CoGa$_{2}$Se$_{4}$ (I$\bar{4}$2m, #121) was studied in TASK, where its net magnetization equals 0.00 Bohr magnetons per atom. LiMoOsAl (F-43m) was studied in DFT (LDA), where its cell volume per atom equals 13.4 Å^3/atom.